{"compound": "Pt3RhGe4", "space_group": "Pm", "method": "DFT (r2SCAN)", "energy of formation [eV per atom]": -0.5}
{"compound": "Pt5Hf3", "space_group": "P4/mmm", "method": "DFT (r2SCAN)", "energy of formation [eV per atom]": -1.2}
{"compound": "Al2Cu4Pd", "space_group": "I4/mmm", "method": "DFT (r2SCAN)", "energy of formation [eV per atom]": -0.3}
{"compound": "Ni2LaCa2", "space_group": "C2/c", "method": "DFT (r2SCAN)", "energy of formation [eV per atom]": -0.1}
{"compound": "Bi5FeTi3O15", "space_group": "P21", "method": "r2SCAN+U", "energy of formation [eV per atom]": -2.1}
{"compound": "MnCu2Ac3O9", "space_group": "P-3m1", "method": "r2SCAN+U", "energy of formation [eV per atom]": -2.6}
{"compound": "PbNaClF2", "space_group": "Cmcm", "method": "DFT (r2SCAN)", "energy of formation [eV per atom]": -2.4}
{"compound": "Fe3Ce4B6", "space_group": "R-3m", "method": "DFT (r2SCAN)", "energy of formation [eV per atom]": -0.4}
{"compound": "TcBiO4F", "space_group": "C2/m", "method": "DFT (r2SCAN)", "energy of formation [eV per atom]": -1.6}
{"compound": "Al3Ti2", "space_group": "P4/m", "method": "DFT (r2SCAN)", "energy of formation [eV per atom]": -0.5}
{"compound": "RhFe3O", "space_group": "Pm-3m", "method": "DFT (r2SCAN)", "energy of formation [eV per atom]": -0.3}
{"compound": "barite-type KClO4", "method": "DFT (r2SCAN)", "energy of formation [eV per atom]": -0.7, "measured": "formation enthalpy -433 kJ/mol (orthorhombic)"}
{"compound": "Sn3InPd4Ba2", "space_group": "P-4m2", "method": "DFT (r2SCAN)", "energy of formation [eV per atom]": -0.7}
{"compound": "IrCaGe3", "space_group": "I4mm", "method": "DFT (r2SCAN)", "energy of formation [eV per atom]": -0.5}
{"compound": "Al3Ta4Zr2C3", "space_group": "C2/c", "method": "DFT (r2SCAN)", "energy of formation [eV per atom]": -0.7}
{"compound": "VRh2Ge", "space_group": "Pmmn", "method": "DFT (r2SCAN)", "energy of formation [eV per atom]": -0.5}